Computed values

| formula | symmetry | theory | remark | enthalpy of formation [eV per atom] |
|---|---|---|---|---|
| BaSrGe$_{4}$As$_{4}$ | P2/m | vdW-DF3-opt1 | - | -0.45 |
| Hf$_{2}$MoN | Immm | N12 | - | -0.65 |
| Cs$_{4}$Na$_{2}$PAs | P$\bar{6}$m2 | HSE | doubtful: it includes the strain energy of another functional's geometry | -0.30 |
| In3Al3N5As | P3m1 | PET-OMAD-S (machine-learned potential) | - | -0.52 |
| MoPt2Co | P4/mmm | SevenNet-l3i5 (machine-learned potential) | - | -0.24 |
| W2Cu | P-3m1 | HSE | - | 0.40 |
| Ti$_{2}$NbRhAl$_{4}$ | Pmmm | TM | doubtful: it includes the strain energy of another functional's geometry | -0.51 |
| Mg$_{3}$Cu$_{2}$ | P$\bar{3}$m1 | SCAN | - | -0.08 |
| Hf$_{2}$Nb$_{2}$CN$_{3}$ | Pmm2 | GGA-PBEsol | - | -1.36 |
| Ag2Au3Zn | P4/mmm | r²SCAN+rVV10 | - | -0.13 |
| TaNb$_{2}$N$_{5}$ | Cmc2$_{1}$ | HSE | - | -1.01 |
| SrAs$_{2}$Se$_{2}$S$_{2}$ | P1 | r²SCAN | - | -0.77 |
| Ti3Pt3Sn2Si | P3m1 | PET-OMat-S (machine-learned potential) | - | -0.86 |
| Cd$_{2}$Zn$_{2}$SeTe$_{3}$ | Pmm2 | DFT-LDA | - | -0.43 |
| FeRu2In | R-3m | r²SCAN | - | 0.08 |
| Zn$_{7}$S$_{2}$Se$_{2}$Te$_{3}$ | C2/m | MACE-MPA-0 (machine-learned potential) | - | -0.34 |